Computed values

According to PBEsol, an Al atom occupying a C lattice site (Al_C) in rhombohedral BaCN₂ (1/12 substitution) has a total magnetization of the cell of 0.995 μB and a maximum local spin moment of 0.161 μB.
At the HSE06 level, Ga₂PSb (space group Cm, monoclinic) shows a calculated bandgap energy of 1.05 eV.
According to SevenNet-0+D3(BJ) (machine-learned potential), Zn₂Al₃InSi₂N₈ (space group C2, monoclinic) has an isotropic aggregate VS of 4.483 km/s and a θD from the mean sound velocity of 669.6 K.
According to PBEsol, a neutral Rh-on-Pt antisite defect (Rh_Pt) (site 5 of 5) in WRhPt₁₄ (space group P4/mmm, tetragonal) (32-atom cell, chemical potentials of the pure elements) has an energy of formation of -0.01 eV.
According to r2SCAN, Ti₄InGa (space group C2/m, monoclinic) has a near-Fermi-level density of states (DOS, window half-width ≈ 0.2 eV) of 0.738 states/eV per atom.
According to r2SCAN, Ti₃Mo₂Co (space group P4/mmm, tetragonal) has a near-Fermi-level density of states (DOS, window half-width ≈ 0.4 eV) of 1.030 states/eV per atom, a spin polarisation of the electronic states near the Fermi level of 3.25 % and a maximum local spin moment of 1.244 μB.
According to r2SCAN, U₂Ir₂Sn (space group P4/mbm, tetragonal) has a near-Fermi-level density of states (DOS, window half-width ≈ 0.2 eV) of 1.268 states/eV per atom, a spin polarisation of the electronic states near the Fermi level of 54.65 % and a maximum local spin moment of 1.786 μB.
At the r2SCAN level, the Ir₃Se₂Te₄ (100) surface (space group C2/m, monoclinic) (9.7 Å thick layer) shows a surface energy σ of 0.84 J/m².
According to r2SCAN, a neutral Pt vacancy (V_Pt) (12-fold site) in Pt₅TlAs (space group P4/mmm, tetragonal) (28 atoms/cell) has a mean radial displacement of the defect's first coordination shell (positive outward) of -0.038 Å and a greatest distance moved by any host atom of 0.157 Å.
According to PET-OMat-S (machine-learned potential), BaAu₂Al₃ (space group C2/m, monoclinic) has a volume of 22.7 Å³ per atom.
According to PBEsol, a Sc atom occupying a Ca lattice site (Sc_Ca) in CaCu₂O₃ (space group Pmmn, orthorhombic) (1/8 substitution) has a near-Fermi-level density of states (DOS, window half-width ≈ 0.4 eV) of 0.299 states/eV per atom.
According to r2SCAN+rVV10, the RhCo₃Pt (11-20) surface (space group R3m, rhombohedral) (7.8 Å thick layer) has a near-Fermi-level density of states (DOS, window half-width ≈ 0.2 eV) of 0.929 states/eV per atom, a spin polarisation of the electronic states near the Fermi level of -52.78 % and a maximum local spin moment of 2.162 μB.
At the r2SCAN+rVV10 level, neutral interstitial I (Iᵢ) in Li₂TlI₃ (space group P-4m2, tetragonal) (48 atoms/cell) shows a total magnetization of the cell of 1 μB and a maximum local spin moment of 0.298 μB.
According to PET-OMat-S (machine-learned potential), Cu substituting for Pt (10-fold site) in Pt8Al2Si (space group P-1) (1 in 24) has a substitution energy of 0.24 eV.
According to HSE06, a neutral La-on-Zn antisite defect (La_Zn) (4-fold site) in LaZn₃Si (space group I4mm, tetragonal) (25-atom cell, chemical potentials of the pure elements) (remark: doubtful: it includes the strain energy of another functional's geometry) has an energy of formation of 2.36 eV.
At the PBE0-1/3 level, Pt₄SeS₃O₁₆ (space group Imm2, orthorhombic) shows a calculated bandgap energy of 3.17 eV.
At the HSE12 level, a Mg atom occupying an Ag lattice site (Mg_Ag) (site 3 of 4) in Pt₃Ag₂ (space group P1, triclinic) (1/12 substitution) shows a near-Fermi-level density of states (DOS, window half-width ≈ 0.4 eV) of 0.450 states/eV per atom.
According to HISS, a Sn atom occupying a Hg lattice site (Sn_Hg) in CdHgZnS₃ (space group P2₁, monoclinic) (1/6 substitution) has a calculated widest DOS gap near the Fermi level EF of 1.380 eV and a calculated ε(lowest unoccupied) − ε(highest occupied) of 1.380 eV.
At the PBEsol level, a neutral Mo vacancy (V_Mo) (site 2 of 5) in WMo₁₄Al (space group P4/mmm, tetragonal) (32-atom cell, chemical potentials of the pure elements) shows an energy of formation of 3.48 eV.
According to PBEsol, a thin (0001)-oriented layer of La (approximately 15 Å thick, with Ce on the outermost La sites) (remark: doubtful) has a near-Fermi-level density of states (DOS, window half-width ≈ 0.2 eV) of 3.873 states/eV per atom.
At the AM05 level, Cs₂Rb₂Ag₂PAs (space group Pm, monoclinic) shows a calculated bandgap energy of 1.09 eV.
At the PBEsol level, a neutral Ba vacancy (V_Ba) in BaLaAuTe₃ (space group P2₁/m, monoclinic) (24 atoms/cell) shows a mean radial displacement of the defect's first coordination shell (positive outward) of 0.003 Å and a greatest distance moved by any host atom of 0.102 Å.
At the r2SCAN level, a neutral Hf vacancy (V_Hf) in HfTi₆Sn₄ (space group R-3m, rhombohedral) (44-atom cell, chemical potentials of the pure elements) shows an energy of formation of 2.26 eV.
According to r2SCAN+D3(BJ), HfZrTi₄N₆ (space group P3m1, trigonal) has a near-Fermi-level density of states (DOS, window half-width ≈ 0.4 eV) of 0.386 states/eV per atom.